DFT results

- Sc2 Te3 (space group P2$_{1}$/m, no. 11), (010) surface plane, 4.1 Å slab: WC (remark: doubtful: it includes the strain energy of another functional's geometry) surface energy 0.48 J m⁻²
- As1 Ti2 (space group Pnma, no. 62), (001) surface plane, 4.1 Å slab: PBEsol surface energy 2.03 J m⁻²